Computed values

| Crystal | Space group | Functional | Result |
|---|---|---|---|
| AgNaSn₂I₆ | R3 | SevenNet-0 (machine-learned potential) | Hill shear modulus 4.18 GPa; Young's modulus E in the Hill approximation 11.11 GPa; elastic stiffness coefficient c11 15.56 GPa; elastic stiffness coefficient c12 7.94 GPa; elastic stiffness coefficient c13 7.85 GPa; elastic stiffness coefficient c33 18.61 GPa |
| MgCdZn₅O₇ | R3m | MACE-MPA-0 (machine-learned potential) | Hill shear modulus 36.64 GPa; Young's modulus E in the Hill approximation 99.56 GPa; elastic stiffness coefficient c11 179.0 GPa; elastic stiffness coefficient c12 87.32 GPa; elastic stiffness coefficient c13 79.39 GPa; elastic stiffness coefficient c33 208.6 GPa |
| SrGeBr₆ | Fm3̄m | PET-MAD-S 1.6 (machine-learned potential) | Hill shear modulus 6.04 GPa; Young's modulus E in the Hill approximation 16.54 GPa; elastic stiffness coefficient c11 52.46 GPa; elastic stiffness coefficient c12 5.47 GPa; elastic stiffness coefficient c44 1.21 GPa; Poisson's ratio ν_H in the Hill approximation 0.370 |
| Ta₂Mo | P3̄m1 | SevenNet-l3i5 (machine-learned potential) | Hill shear modulus 42.79 GPa; Young's modulus E in the Hill approximation 120.5 GPa; elastic stiffness coefficient c11 277.7 GPa; elastic stiffness coefficient c12 194.4 GPa; elastic stiffness coefficient c13 186.5 GPa; elastic stiffness coefficient c33 288.4 GPa |
| BaSrSnTe₃ | C2/m | MACE-MPA-0 (machine-learned potential) | Hill shear modulus 18.17 GPa; Young's modulus E in the Hill approximation 44.55 GPa; highest zone-center phonon frequency of the computed cell 141.7 cm-1; Ba₂SnTe₃–Sr₂SnTe₃ mixing energy (P3̄m1 endmembers as reference) 1.670 meV atom⁻¹; Poisson's ratio ν_H in the Hill approximation 0.226; longitudinal sound speed in the polycrystalline material 3.144 km s⁻¹ |
| HfZrO4 | P21/m | PBEsol | Hill shear modulus 79.53 GPa; Young's modulus E in the Hill approximation 206.6 GPa; Poisson's ratio ν_H in the Hill approximation 0.299; longitudinal sound speed in the polycrystalline material 5.875 km s⁻¹; S-wave velocity of the polycrystalline material 3.146 km s⁻¹ |
| TiCrNiAl | F4̄3m | PET-OMat-S (machine-learned potential) | Hill shear modulus 60.36 GPa; Young's modulus E in the Hill approximation 158.7 GPa; elastic stiffness coefficient c11 193.4 GPa; elastic stiffness coefficient c12 117.3 GPa; elastic stiffness coefficient c44 82.21 GPa; Poisson's ratio ν_H in the Hill approximation 0.315 |
| AgInSSe | Cc | PET-OMAD-S (machine-learned potential) | Hill shear modulus 13.92 GPa; Young's modulus E in the Hill approximation 38.39 GPa; Poisson's ratio ν_H in the Hill approximation 0.379; longitudinal sound speed in the polycrystalline material 3.624 km s⁻¹; S-wave velocity of the polycrystalline material 1.600 km s⁻¹; θ_D from elastic constants 182.7 K |
| Mg2Sc6CO | Fm-3m | SevenNet-0 (machine-learned potential) | Hill shear modulus 30.76 GPa; Young's modulus E in the Hill approximation 84.11 GPa; elastic stiffness coefficient c11 178.2 GPa; elastic stiffness coefficient c12 69.14 GPa; elastic stiffness coefficient c44 20.56 GPa; Poisson's ratio ν_H in the Hill approximation 0.367 |
| NaLi₂F₃ | Immm | AM05 | Hill shear modulus 25.65 GPa; Young's modulus E in the Hill approximation 66.45 GPa; Poisson's ratio ν_H in the Hill approximation 0.295; longitudinal sound speed in the polycrystalline material 5.904 km s⁻¹; S-wave velocity of the polycrystalline material 3.183 km s⁻¹ |
| Cu2AlGaI8 | C2 | PET-MAD-S 1.6 (machine-learned potential) | Hill shear modulus 7.75 GPa; Young's modulus E in the Hill approximation 18.73 GPa; highest zone-center phonon frequency of the computed cell 328.6 cm-1; CuGaI₄–CuAlI₄ mixing energy (I4̄ endmembers as reference) -0.221 meV atom⁻¹; Poisson's ratio ν_H in the Hill approximation 0.208; longitudinal sound speed in the polycrystalline material 2.129 km s⁻¹ |
| Zn5S3Te2 | Imm2 | PET-OMat-S (machine-learned potential) | Hill shear modulus 28.27 GPa; Young's modulus E in the Hill approximation 72.07 GPa; Poisson's ratio ν_H in the Hill approximation 0.275; longitudinal sound speed in the polycrystalline material 4.368 km s⁻¹; S-wave velocity of the polycrystalline material 2.434 km s⁻¹; θ_D from elastic constants 281.3 K |
| La₃YAl₄S₁₂ | Pm | MACE-MPA-0 (machine-learned potential) | Hill shear modulus 32.80 GPa; Young's modulus E in the Hill approximation 86.16 GPa; Poisson's ratio ν_H in the Hill approximation 0.314; longitudinal sound speed in the polycrystalline material 5.458 km s⁻¹; S-wave velocity of the polycrystalline material 2.844 km s⁻¹; θ_D from elastic constants 346.5 K |
| CrAs2 | P63/mmc | PET-OMat-S (machine-learned potential) | Hill shear modulus 30.76 GPa; Young's modulus E in the Hill approximation 82.87 GPa; elastic stiffness coefficient c11 96.11 GPa; elastic stiffness coefficient c12 64.90 GPa; elastic stiffness coefficient c13 74.93 GPa; elastic stiffness coefficient c33 278.5 GPa |
| Nb₂Ni₃Co | R3̄m | MACE-MPA-0 (machine-learned potential) | Hill shear modulus 86.92 GPa; Young's modulus E in the Hill approximation 230.4 GPa; elastic stiffness coefficient c11 325.7 GPa; elastic stiffness coefficient c12 160.1 GPa; elastic stiffness coefficient c13 156.7 GPa; elastic stiffness coefficient c33 384.3 GPa |
| W₂MoC₃ | Cm | PET-OMat-S (machine-learned potential) | Hill shear modulus 253.3 GPa; Young's modulus E in the Hill approximation 617.6 GPa; Poisson's ratio ν_H in the Hill approximation 0.219; longitudinal sound speed in the polycrystalline material 7.319 km s⁻¹; S-wave velocity of the polycrystalline material 4.390 km s⁻¹; θ_D from elastic constants 659.9 K |
| MgTaGe | P4/nmm | PET-OMAD-S (machine-learned potential) | Hill shear modulus 46.51 GPa; Young's modulus E in the Hill approximation 120.6 GPa; elastic stiffness coefficient c11 138.4 GPa; elastic stiffness coefficient c12 105.0 GPa; elastic stiffness coefficient c13 48.79 GPa; elastic stiffness coefficient c33 205.8 GPa |
| Hf6ZrTiPd4 | I4mm | PET-MAD-S 1.6 (machine-learned potential) | Hill shear modulus 34.44 GPa; Young's modulus E in the Hill approximation 94.13 GPa; highest zone-center phonon frequency of the computed cell 213.1 cm-1; Hf₃TiPd₂–Hf₃ZrPd₂ mixing energy (P4mm endmembers as reference) 8.126 meV atom⁻¹; Poisson's ratio ν_H in the Hill approximation 0.367; longitudinal sound speed in the polycrystalline material 3.704 km s⁻¹ |
| Cu₂InGaTe₄ | I4̄2m | LDA | Hill shear modulus 22.44 GPa; Young's modulus E in the Hill approximation 59.44 GPa; elastic stiffness coefficient c11 75.99 GPa; elastic stiffness coefficient c12 47.19 GPa; elastic stiffness coefficient c13 46.96 GPa; elastic stiffness coefficient c33 73.90 GPa |
| SrRhGeSi₂ | I4mm | PET-OMat-S (machine-learned potential) | Hill shear modulus 30.90 GPa; Young's modulus E in the Hill approximation 82.91 GPa; elastic stiffness coefficient c11 102.1 GPa; elastic stiffness coefficient c12 80.75 GPa; elastic stiffness coefficient c13 69.71 GPa; elastic stiffness coefficient c33 146.3 GPa |
| CaSnTe₂ | P4/mmm | LDA | Hill shear modulus 26.47 GPa; Young's modulus E in the Hill approximation 67.14 GPa; elastic stiffness coefficient c11 85.16 GPa; elastic stiffness coefficient c12 47.96 GPa; elastic stiffness coefficient c13 10.45 GPa |
| Cs₂CdCl₃I | I4mm | PET-MAD-S 1.6 (machine-learned potential) | Hill shear modulus 7.85 GPa; Young's modulus E in the Hill approximation 20.26 GPa; elastic stiffness coefficient c11 32.97 GPa; elastic stiffness coefficient c12 9.45 GPa; elastic stiffness coefficient c13 8.77 GPa; elastic stiffness coefficient c33 25.93 GPa |
| MoZnAl₂ | I4̄m2 | HISS | Hill shear modulus 120.4 GPa; Young's modulus E in the Hill approximation 287.7 GPa; elastic stiffness coefficient c11 282.2 GPa; elastic stiffness coefficient c12 134.8 GPa; elastic stiffness coefficient c13 64.10 GPa; elastic stiffness coefficient c33 324.1 GPa |
| Y2SeH4 | R-3m | MACE-MPA-0 (machine-learned potential) | Hill shear modulus 56.47 GPa; Young's modulus E in the Hill approximation 135.6 GPa; elastic stiffness coefficient c11 172.0 GPa; elastic stiffness coefficient c12 45.38 GPa; elastic stiffness coefficient c13 21.65 GPa; elastic stiffness coefficient c33 160.4 GPa |